Simulation summary

When Ti2Ni2InP (#160) is calculated with PET-OMat-S+D3(BJ) (machine-learned potential), the G_VRH is 65.69 GPa, the Hill-averaged Young's modulus is 170.9 GPa, the elastic stiffness constant C11 is 224.8 GPa, the elastic stiffness constant C12 is 100.8 GPa, the elastic stiffness constant C13 is 104.1 GPa and the elastic stiffness constant C33 is 222.2 GPa. We ran PBE on B2 HfCo (#221) and found that its G_VRH is 61.64 GPa, its elastic stiffness constant C11 is 235.4 GPa, its elastic stiffness constant C12 is 104.8 GPa, its elastic stiffness constant C44 is 59.31 GPa, its maximum spin magnetic moment on a single atom is 0.923 μ_B and its νH is 0.318. When PtCoB2 (#119) is calculated with PET-OMat-S (machine-learned potential), the G_VRH is 41.52 GPa, the Hill-averaged Young's modulus is 118.7 GPa, the elastic stiffness constant C11 is 369.7 GPa, the elastic stiffness constant C12 is 185.8 GPa, the elastic stiffness constant C13 is 263.2 GPa and the elastic stiffness constant C33 is 391.7 GPa. When ordered InSb0.75P0.25 (#215) is calculated with PBE, the G_VRH is 20.84 GPa, the Hill-averaged Young's modulus is 53.42 GPa, the elastic stiffness constant C11 is 59.83 GPa, the elastic stiffness constant C12 is 31.24 GPa and the elastic stiffness constant C44 is 26.83 GPa. We ran MACE-MPA-0 (machine-learned potential) on Fe4Ir2PtNi (C2/m) and found that its G_VRH is 93.64 GPa, its Hill-averaged Young's modulus is 241.7 GPa, its νH is 0.291, its longitudinal sound velocity vl (polycrystalline) is 4.825 km s⁻¹, its vt (polycrystal) is 2.621 km s⁻¹ and its Debye temperature (elastic) is 369.1 K. We ran PET-OMat-S (machine-learned potential) on Fe5Mn4Pt (#123) and found that its G_VRH is 59.38 GPa, its Hill-averaged Young's modulus is 159.7 GPa, its elastic stiffness constant C11 is 240.8 GPa, its elastic stiffness constant C12 is 156.1 GPa, its elastic stiffness constant C13 is 159.1 GPa and its elastic stiffness constant C33 is 166.0 GPa. When CoNiSi2Sb2 (#160) is calculated with MACE-MPA-0 (machine-learned potential), the G_VRH is 25.42 GPa, the Hill-averaged Young's modulus is 71.16 GPa, the elastic stiffness constant C11 is 151.0 GPa, the elastic stiffness constant C12 is 97.03 GPa, the elastic stiffness constant C13 is 107.5 GPa and the elastic stiffness constant C33 is 137.6 GPa. When Au2Cu2In3Sn (Pmm2) is calculated with SevenNet-0 (machine-learned potential), the G_VRH is 9.06 GPa and the Hill-averaged Young's modulus is 25.99 GPa. We ran PET-OMat-S (machine-learned potential) on RuCoPd2Si8 (P2/m) (remark: doubtful: it relaxed to a cell whose proportions differ from the given one's by over 8%) and found that its G_VRH is 38.24 GPa, its Hill-averaged Young's modulus is 105.1 GPa, its νH is 0.374, its longitudinal sound velocity vl (polycrystalline) is 5.894 km s⁻¹, its vt (polycrystal) is 2.641 km s⁻¹ and its Debye temperature (elastic) is 359.0 K. We ran PBEsol on Y2AlN3 (#71) and found that its G_VRH is 101.9 GPa and its Hill-averaged Young's modulus is 257.1 GPa. We ran MACE-MPA-0 (machine-learned potential) on RuNiCu2 (#25) and found that its G_VRH is 64.13 GPa, its Hill-averaged Young's modulus is 170.4 GPa, its νH is 0.329, its longitudinal sound velocity vl (polycrystalline) is 5.096 km s⁻¹, its vt (polycrystal) is 2.574 km s⁻¹ and its Debye temperature (elastic) is 372.2 K. When NiS3 (#47) is calculated with PET-OMat-S (machine-learned potential), the G_VRH is 42.31 GPa, the Hill-averaged Young's modulus is 112.6 GPa, the νH is 0.330, the longitudinal sound velocity vl (polycrystalline) is 6.141 km s⁻¹, the vt (polycrystal) is 3.090 km s⁻¹ and the Debye temperature (elastic) is 423.0 K. When FePd (R-3m) is calculated with MEAM (force field), the G_VRH is 47.57 GPa, the Hill-averaged Young's modulus is 130.5 GPa, the elastic stiffness constant C11 is 292.8 GPa, the elastic stiffness constant C12 is 161.7 GPa, the elastic stiffness constant C13 is 114.7 GPa and the elastic stiffness constant C33 is 203.1 GPa. We ran PET-OMAD-S (machine-learned potential) on In3La3TlGa2 (#174) and found that its G_VRH is 26.11 GPa, its Hill-averaged Young's modulus is 67.97 GPa, its elastic stiffness constant C11 is 87.39 GPa, its elastic stiffness constant C12 is 33.50 GPa, its elastic stiffness constant C13 is 47.02 GPa and its elastic stiffness constant C33 is 84.79 GPa. When L12 TiPd3 is calculated with EAM (force field), the G_VRH is 33.94 GPa, the Hill-averaged Young's modulus is 94.32 GPa, the elastic stiffness constant C11 is 164.7 GPa, the elastic stiffness constant C12 is 131.4 GPa, the elastic stiffness constant C44 is 54.39 GPa and the νH is 0.390. When Pb2SnCd2S5 (#160) is calculated with PET-MAD-S 1.6 (machine-learned potential), the G_VRH is 23.75 GPa, the Hill-averaged Young's modulus is 63.33 GPa, the elastic stiffness constant C11 is 90.28 GPa, the elastic stiffness constant C12 is 50.43 GPa, the elastic stiffness constant C13 is 48.80 GPa and the elastic stiffness constant C33 is 94.39 GPa. When ordered Mg0.2Zn0.8O (#8) is calculated with MACE-MPA-0 (machine-learned potential), the G_VRH is 42.94 GPa and the Hill-averaged Young's modulus is 115.8 GPa. We ran PET-OMat-S+D3(BJ) (machine-learned potential) on ordered W0.25Mo0.75S2 (#44) and found that its G_VRH is 36.79 GPa, its Hill-averaged Young's modulus is 91.63 GPa and its νH is 0.245. When HfOS (P213) is calculated with PBE, the G_VRH is 57.77 GPa, the Hill-averaged Young's modulus is 152.1 GPa, the elastic stiffness constant C11 is 214.6 GPa, the elastic stiffness constant C12 is 99.39 GPa and the elastic stiffness constant C44 is 57.86 GPa. We ran PET-OMAD-S (machine-learned potential) on NbTi3Si4 (#47) and found that its G_VRH is 52.00 GPa and its Hill-averaged Young's modulus is 138.8 GPa. In the lab, ZnSe (F-43m) shows a shear modulus of 29.1 GPa, a Young's modulus of 66 GPa (single crystal) and a Poisson's ratio of 0.28 (polycrystal, CVD). We ran PBE+D3 on ZnSe (#194) (remark: doubtful) and found that its G_VRH is 9.44 GPa, its Hill-averaged Young's modulus is 27.21 GPa and its νH is 0.441. We ran MACE-MPA-0 (machine-learned potential) on In3GaAs3Sb (#38) and found that its G_VRH is 20.10 GPa, its Hill-averaged Young's modulus is 52.73 GPa, its νH is 0.312, its theoretical Vickers hardness (Hv, empirical model) is 3.034 GPa, its longitudinal sound velocity vl (polycrystalline) is 3.734 km s⁻¹ and its vt (polycrystal) is 1.952 km s⁻¹. When TiW4 (R-3m) is calculated with PET-OMat-S (machine-learned potential), the G_VRH is 88.12 GPa, the Hill-averaged Young's modulus is 236.7 GPa, the elastic stiffness constant C11 is 366.9 GPa, the elastic stiffness constant C12 is 195.1 GPa, the elastic stiffness constant C13 is 194.8 GPa and the elastic stiffness constant C33 is 362.6 GPa. We ran PET-OMat-S (machine-learned potential) on V2FeAu (#123) and found that its G_VRH is 31.85 GPa, its Hill-averaged Young's modulus is 89.67 GPa, its elastic stiffness constant C11 is 176.7 GPa, its elastic stiffness constant C12 is 173.8 GPa, its elastic stiffness constant C13 is 138.4 GPa and its elastic stiffness constant C33 is 205.5 GPa. When cubic ScN is calculated with PBEsol, the G_VRH is 168.4 GPa, the Hill-averaged Young's modulus is 400.7 GPa, the elastic stiffness constant C11 is 434.7 GPa, the elastic stiffness constant C12 is 105.1 GPa, the elastic stiffness constant C44 is 170.9 GPa and the νH is 0.189. We ran PET-OMat-S (machine-learned potential) on MnFe2Ni3 (P4/mmm) and found that its G_VRH is 77.21 GPa, its Hill-averaged Young's modulus is 198.4 GPa, its elastic stiffness constant C11 is 274.5 GPa, its elastic stiffness constant C12 is 19.28 GPa, its elastic stiffness constant C13 is 145.9 GPa and its elastic stiffness constant C33 is 273.4 GPa. We ran PET-OMat-S (machine-learned potential) on PdSnSb2 (#160) and found that its G_VRH is 7.21 GPa, its Hill-averaged Young's modulus is 20.64 GPa, its elastic stiffness constant C11 is 60.62 GPa, its elastic stiffness constant C12 is 41.45 GPa, its elastic stiffness constant C13 is 44.02 GPa and its elastic stiffness constant C33 is 73.82 GPa. We ran PET-OMat-S (machine-learned potential) on PbSnS2 (#166) and found that its G_VRH is 26.52 GPa, its Hill-averaged Young's modulus is 68.42 GPa, its elastic stiffness constant C11 is 87.76 GPa, its elastic stiffness constant C12 is 30.30 GPa, its elastic stiffness constant C13 is 44.27 GPa and its elastic stiffness constant C33 is 74.80 GPa. We ran SevenNet-0+D3(BJ) (machine-learned potential) on Y2GaAlO6 (R3) and found that its G_VRH is 78.61 GPa, its Hill-averaged Young's modulus is 200.3 GPa, its elastic stiffness constant C11 is 318.3 GPa, its elastic stiffness constant C12 is 154.6 GPa, its elastic stiffness constant C13 is 81.22 GPa and its elastic stiffness constant C33 is 166.2 GPa. When BaCaSn2O6 (P4/mmm) is calculated with PBEsol, the G_VRH is 87.62 GPa, the Hill-averaged Young's modulus is 221.5 GPa, the elastic stiffness constant C11 is 296.9 GPa, the elastic stiffness constant C12 is 91.32 GPa, the elastic stiffness constant C13 is 82.37 GPa and the elastic stiffness constant C33 is 302.6 GPa. We ran MACE-MPA-0 (machine-learned potential) on FeCoNi2 (#119) and found that its G_VRH is 93.91 GPa, its Hill-averaged Young's modulus is 242.3 GPa, its elastic stiffness constant C11 is 254.3 GPa, its elastic stiffness constant C12 is 159.2 GPa, its elastic stiffness constant C13 is 156.4 GPa and its elastic stiffness constant C33 is 282.3 GPa. We ran PBE on ordered Mg2Si0.5Ge0.5 (#123) and found that its G_VRH is 44.15 GPa, its Hill-averaged Young's modulus is 103.7 GPa, its elastic stiffness constant C11 is 113.0 GPa, its elastic stiffness constant C12 is 22.14 GPa, its elastic stiffness constant C13 is 22.98 GPa and its elastic stiffness constant C33 is 114.7 GPa.